DFT results

- Sn2Si3Ge5 in C2: PBEsol harmonic mean of the directional hole effective masses 0.083 m₀
- BiNbLi2O6 in R-3: MACE-MPA-0 (machine-learned potential) VRH shear modulus G 68.13 GPa, E_VRH 171.6 GPa, C11 208.9 GPa, C12 65.15 GPa, C13 82.05 GPa, C33 192.0 GPa
- GaAlTe2 in P3m1: PET-MAD-S 1.6+D3(BJ) (machine-learned potential) compression modulus 24 GPa
- TaNb5P6 in Imm2, (010) surface, 5.0 Å film: PBE near-Fermi-level density of states (DOS, window half-width ≈ 0.2 eV) 0.912 states/eV per atom
- Sr2CuWO6 in I4/m: PBE net spin moment 0.09 μB per atom
- orthorhombic plumbous chloride(010) surface, thickness t = 6.7 Å: WC (remark: doubtful: it includes the strain energy of another functional's geometry) E_surf 0.21 J m⁻²
- L12 AuPd3(111) surface, thickness t = 9.1 Å: EAM (force field) E_surf 1.36 J m⁻²
- ordered Cd0.6Hg0.4Te in Cm, substitutional Bi impurity at the Cd site (Bi_Cd) (site 3 of 3), 1-in-9 replacement: PBE length of lattice vector c 19.39 Å, mean distance between the dopant and its 4 nearest neighbours 3.075 Å, per-atom volume change ΔV/V0 2.430 %
- W2S3Se in Pm, sheet, 2 layers: HSE06@PBE (remark: doubtful) CBM depth below vacuum 3.50 eV
- LaSi2NbO8 in I-4m2: WC theoretical energy gap 2.24 eV
- SnGeSb4S3Te5 in Pm: LDA (remark: doubtful: it includes the strain energy of another functional's geometry) mixing energy relative to Ge2Sb4S3Te5 and Sn2Sb4S3Te5 in the Pm structure 8.538 meV per atom
- Al2NP(11-20) surface in R-3m, thickness t = 7.8 Å: PBEsol E_vac − EF 4.69 eV